{"formula": "half-Heusler SnCuMg", "xc": "GGA-PBEsol", "electron-phonon coupling constant λ": 0.258, "electronic MFP λ_e (T = 300 K) [nm]": 20.17}
{"formula": "orthorhombic MoW2TaAs4", "sg": "Amm2, no. 38", "xc": "r²SCAN", "electron-phonon coupling constant λ": 0.266, "electronic MFP λ_e (T = 300 K) [nm]": 8.007}
{"formula": "Rh3Ag", "sg": "Cmmm", "xc": "r²SCAN", "electron-phonon coupling constant λ": 0.543, "electronic MFP λ_e (T = 300 K) [nm]": 3.378}
{"formula": "A15 PtTi3", "xc": "GGA-PBEsol", "electron-phonon coupling constant λ": 0.756, "electronic MFP λ_e (T = 300 K) [nm]": 1.852}
{"formula": "orthorhombic Ag3Ru3MoW", "sg": "Amm2, no. 38", "case": "on the lattice of WMoRu3Ir3", "xc": "r²SCAN", "electron-phonon coupling constant λ": 0.359, "electronic MFP λ_e (T = 300 K) [nm]": 4.917}
{"formula": "cubic Zn2ZrMg", "sg": "Fm-3m, no. 225", "xc": "GGA-PBEsol", "electron-phonon coupling constant λ": 0.207, "electronic MFP λ_e (T = 300 K) [nm]": 13.35}
{"formula": "W2Nb2Si3Ge", "sg": "Pm", "xc": "r²SCAN", "electron-phonon coupling constant λ": 0.515, "electronic MFP λ_e (T = 300 K) [nm]": 5.602}
{"formula": "Sr4As", "sg": "Pm-3m", "xc": "GGA-PBEsol", "remark": "doubtful", "electron-phonon coupling constant λ": 0.280, "electronic MFP λ_e (T = 300 K) [nm]": 3.348}
{"formula": "half-Heusler SnPtSc", "xc": "GGA-PBEsol", "electron-phonon coupling constant λ": 0.404, "electronic MFP λ_e (T = 300 K) [nm]": 4.752}
{"formula": "YNi2B2C", "sg": "I4/mmm", "case": "-1.2% biaxial strain in the (100) plane", "xc": "GGA-PBEsol", "electron-phonon coupling constant λ": 0.484, "electronic MFP λ_e (T = 300 K) [nm]": 4.918}
{"formula": "orthorhombic Cu2CaC2", "sg": "Fddd, no. 70", "case": "on the lattice of CaRu2C2", "xc": "r²SCAN", "electron-phonon coupling constant λ": 1.029, "electronic MFP λ_e (T = 300 K) [nm]": 2.222}
{"formula": "TaNb2W2Mo", "sg": "Cmmm", "xc": "r²SCAN", "electron-phonon coupling constant λ": 0.395, "electronic MFP λ_e (T = 300 K) [nm]": 11.06}
{"formula": "orthorhombic VWSiGe3", "sg": "Amm2, no. 38", "xc": "r²SCAN", "electron-phonon coupling constant λ": 0.226, "electronic MFP λ_e (T = 300 K) [nm]": 10.12}
{"formula": "monoclinic V2TaCN2", "sg": "Cm, no. 8", "xc": "r²SCAN", "electron-phonon coupling constant λ": 0.509, "electronic MFP λ_e (T = 300 K) [nm]": 2.772}
{"formula": "orthorhombic NbW2", "sg": "Cmmm, no. 65", "xc": "GGA-PBEsol", "electron-phonon coupling constant λ": 0.204, "electronic MFP λ_e (T = 300 K) [nm]": 22.38}
{"formula": "orthorhombic NiIrMo2", "sg": "Pmm2, no. 25", "xc": "r²SCAN", "electron-phonon coupling constant λ": 0.421, "electronic MFP λ_e (T = 300 K) [nm]": 5.584}
{"formula": "cubic CuBa4", "sg": "Pm-3m, no. 221", "xc": "GGA-PBEsol", "remark": "doubtful", "electron-phonon coupling constant λ": 0.186, "electronic MFP λ_e (T = 300 K) [nm]": 5.869}
{"formula": "cubic GaZr6Sb", "sg": "Pm-3, no. 200", "xc": "r²SCAN", "remark": "doubtful", "electron-phonon coupling constant λ": 1.130, "electronic MFP λ_e (T = 300 K) [nm]": 1.197}
{"formula": "orthorhombic ZrTiB2", "sg": "Amm2, no. 38", "xc": "r²SCAN", "electron-phonon coupling constant λ": 0.430, "electronic MFP λ_e (T = 300 K) [nm]": 4.251}
{"formula": "cubic GaSrBa", "sg": "F-43m, no. 216", "xc": "r²SCAN", "electron-phonon coupling constant λ": 0.354, "electronic MFP λ_e (T = 300 K) [nm]": 4.171}
{"formula": "orthorhombic Mo2Ti", "sg": "Cmmm, no. 65", "xc": "r²SCAN", "electron-phonon coupling constant λ": 0.715, "electronic MFP λ_e (T = 300 K) [nm]": 4.239}
{"formula": "Ca3InO", "sg": "Pm-3m", "case": "at 4 GPa", "xc": "r²SCAN", "electron-phonon coupling constant λ": 0.415, "electronic MFP λ_e (T = 300 K) [nm]": 5.212}
{"formula": "orthorhombic CuAuIrTi", "sg": "Pmmm, no. 47", "case": "on the lattice of TiIrRhCu", "xc": "GGA-PBEsol", "electron-phonon coupling constant λ": 0.282, "electronic MFP λ_e (T = 300 K) [nm]": 6.342}
{"formula": "W2PtIr", "sg": "Amm2", "case": "on the lattice of W2PtAg", "xc": "GGA-PBEsol", "electron-phonon coupling constant λ": 0.769, "electronic MFP λ_e (T = 300 K) [nm]": 2.541}
{"formula": "orthorhombic Al3Au2IrTi2Hf", "sg": "Amm2, no. 38", "xc": "r²SCAN", "electron-phonon coupling constant λ": 0.367, "electronic MFP λ_e (T = 300 K) [nm]": 4.035}
{"formula": "cubic Mo", "sg": "Im-3m, no. 229", "case": "-1% uniaxial strain along [110]", "xc": "r²SCAN", "electron-phonon coupling constant λ": 0.418, "electronic MFP λ_e (T = 300 K) [nm]": 13.37, "measured": "unstrained Mo (bcc, Im-3m): electron–phonon coupling constant 0.41"}
{"formula": "Mo2CSi", "sg": "Imm2", "xc": "r²SCAN", "remark": "doubtful: the cells may differ in a second way, such as a distortion that only some of them made, so their differences needn't come from the stated change", "electron-phonon coupling constant λ": 0.851, "electronic MFP λ_e (T = 300 K) [nm]": 2.592}
{"formula": "orthorhombic IrTi2Si5", "sg": "C222, no. 21", "xc": "r²SCAN", "electron-phonon coupling constant λ": 0.944, "electronic MFP λ_e (T = 300 K) [nm]": 2.471}
{"formula": "cubic W2VHf", "sg": "F-43m, no. 216", "case": "on the lattice of NbVW2", "xc": "r²SCAN", "electron-phonon coupling constant λ": 0.597, "electronic MFP λ_e (T = 300 K) [nm]": 4.592}
{"formula": "LiAgZn2", "sg": "Fm-3m", "xc": "GGA-PBEsol", "electron-phonon coupling constant λ": 0.464, "electronic MFP λ_e (T = 300 K) [nm]": 12.89}
{"formula": "Ag2CuIn", "sg": "Imm2", "xc": "r²SCAN", "electron-phonon coupling constant λ": 0.393, "electronic MFP λ_e (T = 300 K) [nm]": 15.09}
{"formula": "monoclinic WTaCN", "sg": "Pm, no. 6", "xc": "GGA-PBEsol", "remark": "doubtful", "electron-phonon coupling constant λ": 0.094, "electronic MFP λ_e (T = 300 K) [nm]": 39.64}